Calculated properties

| formula | symmetry | case | theory | result |
|---|---|---|---|---|
| Ca3Hg2 | P4/mbm | (100) surface, 4.2 Å film | GGA-PBEsol | density of states N(E) averaged over approximately EF ± 0.2 eV 0.850 states/eV per atom |
| iridium (Ir) | - | - | LDA | density of states N(E) averaged over approximately EF ± 0.2 eV 0.891 states/eV per atom; Fermi-surface average of vF 8.138 10⁵ m/s |
| (100)-oriented monoclinic WMoIn2As2 surface | #12 | slab thickness = 9.3 Å | optB86b-vdW | density of states N(E) averaged over approximately EF ± 0.2 eV 0.750 states/eV per atom |
| (001)-oriented marcasite-type nickel diantimonide surface | - | slab thickness = 7.8 Å | LDA | density of states N(E) averaged over approximately EF ± 0.2 eV 0.566 states/eV per atom |
| NiAs-type PtSn | P63/mmc | - | GGA-PBEsol | density of states N(E) averaged over approximately EF ± 0.2 eV 0.366 states/eV per atom; Fermi-surface average of vF 9.674 10⁵ m/s |
| orthorhombic ordered W0.5Mo0.5 | #65 | - | GGA-PBE | density of states N(E) averaged over approximately EF ± 0.2 eV 0.532 states/eV per atom; Fermi-surface average of vF 7.763 10⁵ m/s |
| TiAl3-type Pd3In | I4/mmm | (100) surface, 8.2 Å film | GGA-PBE | density of states N(E) averaged over approximately EF ± 0.2 eV 0.556 states/eV per atom |
| (001)-oriented orthorhombic VW2 surface | #69 | slab thickness = 19.5 Å | GGA-PBEsol | density of states N(E) averaged over approximately EF ± 0.2 eV 0.638 states/eV per atom |